Computed values

ωB97X-V gives the transition state of the gas-phase silylation Ni(dmap)2 + SiH2Cl2 → Ni(SiHCl2)(dmap) + Hdmap (triplet path, step 1 of 2; Hdmap: 1-dimethylamino-2-propanol, dmap: 1-dimethylamino-2-propoxide) a Ni-O internuclear distance for the bond broken in going from reactants to products of 1.99 Å, a MBO(Ni–O) for the bond broken during the reaction of 0.82, a H-Si internuclear distance for the bond broken in going from reactants to products of 1.72 Å, a MBO(H–Si) for the bond broken during the reaction of 0.69, a Ni-Si bond distance (bond that forms during the reaction) of 3.53 Å and a Ni-Si Mayer bond order (bond formed by the reaction) of 0.03.